Q: What does ωB97M-V/SMD//B3LYP-D4 give for Si–N bond cleavage by aqueous OH⁻ in the silicon nitride cluster model Si(NHSiH<sub>3</sub>)(OH)<sub>2</sub>-NHSiH<sub>3</sub> (associative pathway, 3 additional explicit waters, etchant concentration 1 mol/L) (remark: this method missed its lab check)?
A: The Gibbs energy of the product complex relative to the separated reactants (25 °C) is -33.9 kJ/mol.

Task: estimate the harmonic transition-state theory on optB88-vdW//rev-vdW-DF2 result for the F-transfer step from adsorbed BF<sub>3</sub> to the Mo(110) surface, BF<sub>3</sub>* → BF<sub>2</sub>* + F* (remark: the same calculation in rev-vdW-DF2 missed its lab check on barriers).
Answer: log10 of the forward rate constant in s⁻¹ (200 °C) 9.4, log10 of the forward rate constant in s⁻¹ (300 °C) 10.1, log10 of the forward rate constant in s⁻¹ (400 °C) 10.5, log10 of the backward rate constant in s⁻¹ (300 °C, per site at unit coverages) 9.4 and log10 of the reaction probability per collision from the gas (300 °C) -0.7

Q: What does harmonic transition-state theory on optB88-vdW//rev-vdW-DF2 give for the reaction BCl* → B* + Cl* on Ni(111) (remark: the same calculation in rev-vdW-DF2 missed its lab check on barriers)?
A: The log10 of the forward rate constant in s⁻¹ (200 °C) is -1.0, the log10 of the forward rate constant in s⁻¹ (300 °C) is 1.3, the log10 of the forward rate constant in s⁻¹ (400 °C) is 3.0 and the log10 of the backward rate constant in s⁻¹ (300 °C, per site at unit coverages) is 6.4.

Q: What does ωB97M-V//ωB97X-D3(BJ) give for O loss from ZrO(OH)⁺ to give Zr(OH)⁺ in the gas phase (remark: not checked against measurements)?
A: The dissociation energy at 0 K is 7.12 eV.